{"formula": "bare W(110)", "case": "H2 adsorbed on a full inhibitor layer of 1,3-dimethylimidazol-2-ylidene (bound by IMe → C5H7N2* + ½ H2; 3.4 per nm²), 1.48 nm² cell", "xc": "transition-state theory on optB88-vdW//r2SCAN+rVV10", "remark": "r2SCAN+rVV10 missed its lab check on layers' densities and losses", "log10 k_des (k_des in s⁻¹) for desorption of the intact molecule at 150 °C": 12.4, "log10 k_des (k_des in s⁻¹) for desorption of the intact molecule at 250 °C": 12.4, "log10 k_des (k_des in s⁻¹) for desorption of the intact molecule at 350 °C": 12.4, "log10 k_des (k_des in s⁻¹) for desorption of the intact molecule at 450 °C": 12.3}
{"formula": "OH-covered m-HfO2(-111) (terminal hydroxyls: 2.3 nm⁻², bridging hydroxyls: 2.3 nm⁻²)", "case": "reaction O-[C3H9Si]* + MoO2Cl2 → O-MoO2Cl* + [C3H9Si]Cl at a full inhibitor layer of (dimethylamino)trimethylsilane (bound by SiMe3(NMe2) + H* → SiC3H9* + C2H7N; 3.1 per nm²), 1.31 nm² cell", "xc": "optB88-vdW//r2SCAN+rVV10", "remark": "not checked against measurements", "reaction energy from the separated reactants to the adsorbed products [eV]": -1.09, "overall reaction energy, separated reactants to separated products [eV]": -0.77}
{"formula": "bare NiSi(010), in the setting Pnma, whose b is the shortest axis", "case": "reaction Hf(NMe2)4 → Hf(NMe2)3* + NMe2* (Hf(NMe2)4 = tetrakis(dimethylamido)hafnium) at a full inhibitor layer of aniline (bound by aniline → C6H6N* + H*; 2.7 per nm²), 1.13 nm² cell", "xc": "r2SCAN+rVV10", "remark": "not checked against measurements; from a constrained structure, not a true saddle; the slab has a lower form", "ΔETS (vs. separated reactants) [eV]": 1.67, "activation barrier from the adsorbed state [eV]": 2.73, "inhibitor-induced shift in transition-state energy (inhibited minus uninhibited surface, each at its best site) [eV]": 4.31}
{"formula": "bare molybdenum(110)", "case": "reaction MoO2Cl2 → MoO2Cl2* (between the inhibitors) at a full inhibitor layer of pyridine (bound by pyridine → C5H4N* + ½ H2; 4.6 per nm²), 1.54 nm² cell", "xc": "optB88-vdW//r2SCAN+rVV10", "remark": "not checked against measurements; the inhibitors move aside, over an unknown barrier; the top may be a constrained point on the way into the layer; the top may be too high", "ΔETS (vs. separated reactants) [eV]": -0.32}
{"formula": "disordered RuO2 layer on Ru(0001), with 3.8 OH per nm² (a model of ruthenium's native oxide), carrying the product of O-H* + RuO4 → O-RuO3(OH)*", "case": "reaction RuO3(OH)* + H2 → (RuO3(OH)·H2)* (with its H-H bond parted), 1.57 nm² cell, gas at 10 Pa", "xc": "transition-state theory on rev-vdW-DF2//r2SCAN+rVV10", "remark": "not checked against measurements; its electronic state is in doubt; one patch of a glass that a learned potential made; the reference surface relaxed to a lower form; the surface rearranged as it relaxed", "base-10 logarithm of the per-site net rate in s⁻¹ at 150 °C, assuming no competing reactions": -8.2, "base-10 logarithm of the per-site net rate in s⁻¹ at 250 °C, assuming no competing reactions": -6.2, "base-10 logarithm of the per-site net rate in s⁻¹ at 350 °C, assuming no competing reactions": -4.8, "base-10 logarithm of the per-site net rate in s⁻¹ at 450 °C, assuming no competing reactions": -3.8}
{"formula": "amorphous MoO3 slab with a surface OH density of 4.1 per nm², modeling the native oxide on molybdenum", "case": "reaction Ru(cymene)(chd) → Ru(cymene)* + chd (Ru(cymene)(chd) = (1,3-cyclohexadiene)(p-cymene)ruthenium), 1.46 nm² cell, gas at 10 Pa", "xc": "transition-state theory on r2SCAN+rVV10", "remark": "this method missed its lab check on sticking probabilities; a lower path may exist; an upper limit; from a constrained structure, not a true saddle; its electronic state is in doubt; one patch of a glass that a learned potential made; with estimated vibrations", "Arrhenius parameter Ea for the rate constant from the adsorbed state at 250 °C [eV]": 1.64, "log10 of the prefactor of the reaction from the adsorbed state in s⁻¹ at 250 °C": 12.6, "log10 of the rate constant from the adsorbed state in s⁻¹ at 250 °C": -3.2, "log10 γ (γ = reaction probability per collision) at 250 °C": -4.7}
{"formula": "clean (100)-oriented TiN surface", "case": "reaction TiBr4 → TiBr3* + Br*, 1.16 nm² cell", "xc": "r2SCAN+rVV10", "Bader atomic charge of the N atom taking part in the reaction, at the transition state [e]": -1.89, "Bader atomic charge of the Br atom taking part in the reaction, at the transition state [e]": -0.68}
{"formula": "bare copper(111)", "case": "tris(tert-butoxy)(hydroxy)silane adsorbed, 1.48 nm² cell, gas at 10 Pa", "xc": "transition-state theory on optB88-vdW//r2SCAN+rVV10", "remark": "not checked against measurements", "common logarithm of the fraction of sites occupied by the intact molecule at equilibrium at 250 °C, disregarding reactions": -2.9}
{"formula": "bare ruthenium(0001)", "case": "reaction Ru(tmm)(CO)3 → Ru(tmm)(CO)2* + CO* (Ru(tmm)(CO)3 = tricarbonyl(trimethylenemethane)ruthenium) at a full inhibitor layer of (3-aminopropyl)triethoxysilane (bound by APTES → SiC9H22NO3* + ½ H2; 1.3 per nm²), less one molecule per cell,, 1.57 nm² cell, gas at 10 Pa", "xc": "transition-state theory on r2SCAN+rVV10", "remark": "not checked against measurements; from a constrained structure, not a true saddle; with estimated vibrations", "base-10 logarithm of the per-site net rate in s⁻¹ at 150 °C, assuming no competing reactions": 4.2, "base-10 logarithm of the per-site net rate in s⁻¹ at 250 °C, assuming no competing reactions": 4.2, "base-10 logarithm of the per-site net rate in s⁻¹ at 350 °C, assuming no competing reactions": 4.1}
{"formula": "β-Si3N4(0001) with 6.0 OH/nm² and 6.0 NH/nm²", "case": "reaction O-[C4H12NSi]* + MoCl5 → O-MoCl4* + [C4H12NSi]Cl at a full inhibitor layer of bis(dimethylamino)dimethylsilane (bound by SiMe2(NMe2)2 + H* → SiC4H12N* + C2H7N; 2.0 per nm²), 1.50 nm² cell, gas at 10 Pa", "xc": "transition-state theory on r2SCAN+rVV10", "remark": "not checked against measurements; an unconfirmed saddle; the separated products may be too high; the slab has a lower form; with estimated vibrations", "base-10 logarithm of the per-site net rate in s⁻¹ at 250 °C, assuming no competing reactions": -29.3, "base-10 logarithm of the per-site net rate in s⁻¹ at 400 °C, assuming no competing reactions": -22.9, "base-10 logarithm of the per-site net rate in s⁻¹ at 550 °C, assuming no competing reactions": -18.8}
{"formula": "a-SiO2 with a surface OH coverage of 4.1 per nm²", "case": "reaction O-[C5H10F3Si]* + Ru(EtCp)2 → O-Ru(EtCp)* + [C5H10F3Si]EtCp (Ru(EtCp)2 = bis(ethylcyclopentadienyl)ruthenium) at a full inhibitor layer of (dimethylamino)dimethyl(3,3,3-trifluoropropyl)silane (bound by SiMe2(C2H4CF3)(NMe2) + H* → SiC5H10F3* + C2H7N; 2.1 per nm²), less one molecule per cell,, 1.45 nm² cell, gas at 10 Pa", "xc": "transition-state theory on r2SCAN+rVV10", "remark": "not checked against measurements; a higher saddle may lie on the way; an unconfirmed saddle; one patch of a glass that a learned potential made; the separated products may be too high; the slab has a lower form; with estimated vibrations", "base-10 logarithm of the per-site net rate in s⁻¹ at 150 °C, assuming no competing reactions": -36.7, "base-10 logarithm of the per-site net rate in s⁻¹ at 250 °C, assuming no competing reactions": -30.3, "base-10 logarithm of the per-site net rate in s⁻¹ at 350 °C, assuming no competing reactions": -26.0}
{"formula": "bare NiAl(110)", "case": "reaction HfCp(NMe2)3 → C11H22HfN3* + H* (by C-H scission; HfCp(NMe2)3 = (cyclopentadienyl)tris(dimethylamido)hafnium), 0.92 nm² cell, gas at 10 Pa", "xc": "transition-state theory on rev-vdW-DF2//r2SCAN+rVV10", "remark": "this method missed its lab check on sticking probabilities; assumes that the H is carried off; crowded by its periodic images", "base-10 logarithm of the per-site net rate in s⁻¹ at 150 °C, assuming no competing reactions": -3.7, "base-10 logarithm of the per-site net rate in s⁻¹ at 250 °C, assuming no competing reactions": -3.7, "base-10 logarithm of the per-site net rate in s⁻¹ at 350 °C, assuming no competing reactions": -3.8, "base-10 logarithm of the per-site net rate in s⁻¹ at 450 °C, assuming no competing reactions": -3.8}
{"formula": "bare Pt(111)", "case": "MoCl5 adsorbed on a full inhibitor layer of butanal (bound by butanal → C4H7O* + ½ H2; 5.4 per nm²), less one molecule per cell,, 1.67 nm² cell", "xc": "transition-state theory on rev-vdW-DF2//r2SCAN+rVV10", "remark": "not checked against measurements; it binds more strongly between the inhibitors; rates may be too high at low temperature; the adsorbed precursor is ionized, so this holds only at about one per cell; the reference layer relaxed to a lower form; with estimated vibrations", "Arrhenius activation energy Ea,des for desorption of the intact molecule, T = 400 °C [eV]": 0.63, "log10 k_des (k_des in s⁻¹) for desorption of the intact molecule at 250 °C": 10.7, "log10 k_des (k_des in s⁻¹) for desorption of the intact molecule at 400 °C": 12.1, "log10 k_des (k_des in s⁻¹) for desorption of the intact molecule at 550 °C": 13.0}